{"compound": "Rb4I3F", "space_group": "Pm-3m", "method": "PET-OMAD-S (machine-learned potential)", "remark": "doubtful: the cell and its end members may not have kept one structure", "alloy formation enthalpy from the Fm-3m parent compounds RbI and RbF [meV/atom]": 137.9}
{"compound": "Rb4IF3", "space_group": "Pm-3m", "method": "DFT-LDA", "remark": "doubtful: the cell and its end members may not have kept one structure", "alloy formation enthalpy from the Fm-3m parent compounds RbI and RbF [meV/atom]": 317.8}